rev-vdW-DF2//r2SCAN+rVV10 run on amorphous InGaZnO4 with 6.9 OH per nm², HfCl4 adsorbed on a full inhibitor layer of (dimethylamino)trimethylsilane (bound by SiMe3(NMe2) + H* → SiC3H9* + C2H7N; 3.4 per nm²), 1.16 nm² cell (remark: not checked against measurements; one patch of a glass that a learned potential made; the slab has a lower form) finished: molecular adsorption energy (negative if bound) = -0.33 eV
HSE06-D3(BJ)//r2SCAN+rVV10 run on clean β-Ga2O3(010) surface, ligand transfer O* + NbF5 → O-NbF4* + F*, which hands F to a top Ga atom (originally bonded to 3 O), 1.37 nm² cell (remark: not checked against measurements; a ligand has nearly transferred in the adsorbed state; the surface is metastable, as it has a lower form) finished: adsorption energy before reaction (negative if bound) = -3.48 eV
B2GP-PLYP-D3(BJ)//ωB97X-D3(BJ) run on gas-phase dissociative ionization e⁻ + In(OMe) → In + OCH3⁺ (rearranged) + 2 e⁻ (remark: not checked against measurements) finished: thermochemical threshold energy at 0 K = 10.65 eV
PW6B95-D3(BJ)//ωB97X-D3(BJ) run on gas-phase protolysis Mo(CH2CHCH2)Cp(CO)2 + HCl → Mo(CH2CHCH2)Cl(CO)2 + CpH (remark: the same calculation in ωB97M-V missed its lab check on activation energies; the saddle lies below the separated products) finished: activation enthalpy at 298 K (from separated reactants, singlet path) = 116.7 kJ/mol